Calculations on the BF₃/β-Si₃N₄(0001) adsorption system with site densities of 6.0 per nm² for OH and 6.0 per nm² for NH (coverage 0.67 per nm², intact) with r²SCAN+rVV10 (remark: the surface is metastable, as it has a lower form; a bond of the surface opens) yield a shortest adsorbate–surface B–O distance of 1.49 Å, a shortest H···F hydrogen-bond distance (surface N-H donor) of 2.10 Å and a largest change in B–F bond distance upon adsorption of 0.115 Å.
Calculations on BF₃/(2×2)-O/Ir(111) with a quarter monolayer of fcc-site O (coverage 0.98 per nm², intact) with rev-vdW-DF2 (remark: a bond of the surface opens) yield a shortest adsorbate–surface B–O distance of 1.51 Å.